Tl₃InZr₂O₁₀ (No. 2) was studied in r2SCAN, where its volume equals 13.4 Å³ per atom.
Within HSE06, RbNa₂LiSc₄O₈ (No. 194) is found to have a volume of 12.0 Å³ per atom.
Within r2SCAN, LiAgZn4Al2O8 (Pm) is found to have a volume of 11.6 Å³ per atom.
BaMo6O12 (R-3) was studied in r2SCAN, where its volume equals 12.5 Å³ per atom.